Task: estimate the rev-vdW-DF2 result for a single Sn-for-Mo substitution 4.6 Å deep in the Si-terminated (10-11) slab of hexagonal MoSi2 (remark: this method missed its lab check on pure metals).
Answer: substitution energy (Sn taken from solid α-Sn, Mo returned to solid Mo) 5.13 eV

Q: What does rev-vdW-DF2 give for Sn in place of one Ti atom 4.2 Å below the Si-terminated C49-TiSi2(021) surface (axes a < c < b) (remark: this method missed its lab check on pure metals; the real surface would probably be partly covered by its own adatoms)?
A: The substitution energy (Sn taken from solid α-Sn, Ti returned to solid Ti) is 5.64 eV.